{"formula": "VSnS2Se2", "case": "sheet, +1.5% uniaxial strain in its plane, at right angles to a shortest lattice vector", "xc": "MACE-MPA-0 (machine-learned potential)", "ΔE vs. the undeformed cell [meV atom⁻¹]": 1.291, "uniaxial stress (tension positive) [N/m]": 0.699}
{"formula": "In2AlGaN4", "sg": "Pm", "xc": "PBEsol", "calculated Eg (direct) [eV]": 0.603}
{"formula": "Cs2PbSnBr5Cl", "sg": "Amm2", "xc": "PBEsol", "electron effective mass m* [m0]": 0.15}
{"formula": "lanthanum yttrium oxide", "sg": "P3m1", "case": "ε_biax = -1.5% in the (10-10) plane", "xc": "LDA", "volume [Å³ per atom]": 14}
{"formula": "InGa2Al3N6", "sg": "P3m1", "xc": "PBEsol", "cell length a [Å]": 3.200, "lattice parameter c [Å]": 15.63, "calculated density [g/cm³]": 5.021, "mean nearest-neighbor separation [Å]": 1.926, "shortest bond length from Ga to its first coordination sphere [Å]": 1.927, "maximum distance from Ga to its first-shell neighbors [Å]": 1.961}
{"formula": "TaNbSb2", "sg": "Imm2", "xc": "LDA", "remark": "without LO-TO splitting", "highest phonon wavenumber at q = 0 (without LO–TO splitting) [cm⁻¹]": 245}
{"formula": "TaCuAl2", "sg": "I4/mmm", "xc": "PBE", "average DOS within approximately ±0.2 eV of the Fermi level [states/eV per atom]": 1.099, "⟨vF⟩ [10⁵ m/s]": 2.750}
{"formula": "IrNi3", "sg": "R-3m", "xc": "LDA", "net magnetic moment μ [Bohr magnetons per atom]": 0.5}
{"formula": "InGaO3", "sg": "C2/m", "case": "at the lattice parameters of InAlO3", "xc": "PBEsol", "calculated Eg (direct) [eV]": 1.660, "observed": "unstrained InGaO3 (β-Ga2O3 type, C2/m): band gap 3.3 eV (approximate)"}
{"formula": "Pb2LaTaO6", "sg": "C2/m", "xc": "GW (G0W0@PBE)", "calculated electronic band gap [eV]": 2.4}
{"formula": "ZnGeI4", "case": "2D slab", "xc": "PBE", "ionization potential (IP) [eV]": 6.0}
{"formula": "titanite-type MnSi2O5", "case": "collinear AFM, moments changing sign from one (001) plane to the next", "xc": "PBEsol", "volume [Å³ per atom]": 10}
{"formula": "HgZnSnS4", "sg": "I-4", "xc": "PET-OMat-S (machine-learned potential)", "shear modulus (VRH average) [GPa]": 16.37, "E_Hill [GPa]": 41.44, "C11 [GPa]": 40.72, "C12 [GPa]": 19.89, "C13 [GPa]": 25.09, "C33 [GPa]": 46.02}
{"formula": "Hf2Ti3N5", "sg": "R-3m", "case": "+2.4% [0001] uniaxial strain", "xc": "LAK", "average DOS within approximately ±0.2 eV of the Fermi level [states/eV per atom]": 0.370}
{"formula": "Ba2TiSiO6", "sg": "Fm-3m", "xc": "r2SCAN+D3(BJ)", "minimum optical phonon frequency ω_min at the Γ point (imaginary modes negative) [cm⁻¹]": 128.5}
{"formula": "CdS", "sg": "P63mc", "case": "on the lattice of CdSe", "xc": "LDA", "minimum optical phonon frequency ω_min at the Γ point (imaginary modes negative) [cm⁻¹]": 50.65}